DFT results

With r2SCAN, we obtain for B bound to the Al vacancy in OsAl (Pm-3m, No. 221) (B next to 8 Os and 6 Al) (remark: not checked against measurements; the lone vacancy reconstructs, with one Os atom moved from its own site to a site of Al) a ZPE-uncorrected E<sub>bind</sub>(B_i–vacancy) with attraction taken as positive of 2.03 eV and a vacancy trapping energy of interstitial boron with zero-point correction (positive when trapping is favorable) of 2.13 eV. Calculations on B bound to the Rh vacancy in rhodium monosilicide (Pnma, No. 62) (B next to 3 Si and 2 Rh) with r2SCAN+rVV10 on rescaled r2SCAN geometries (remark: not checked against measurements) yield a ZPE-uncorrected E<sub>bind</sub>(B_i–vacancy) with attraction taken as positive of 0.57 eV and a trapping energy of interstitial boron at the vacancy (positive if trapping is favourable, including r2SCAN zero-point energy) of 0.57 eV. With r2SCAN+rVV10 on rescaled r2SCAN geometries, we obtain for B bound to the Ni vacancy in nickel monosilicide (Pnma, No. 62) (B next to 4 Si and 1 Ni) (remark: not checked against measurements) a ZPE-uncorrected E<sub>bind</sub>(B_i–vacancy) with attraction taken as positive of 1.18 eV and a trapping energy of interstitial boron at the vacancy (positive if trapping is favourable, including r2SCAN zero-point energy) of 1.17 eV. With RPBE on rescaled r2SCAN geometries, we obtain for the bound vacancy–boron pair in titanium (P6<sub>3</sub>/mmc, No. 194) (B next to 12 Ti) (remark: not checked against measurements) a ZPE-uncorrected E<sub>bind</sub>(B_i–vacancy) with attraction taken as positive of 0.80 eV and a trapping energy of interstitial boron at the vacancy (positive if trapping is favourable, including r2SCAN zero-point energy) of 0.87 eV.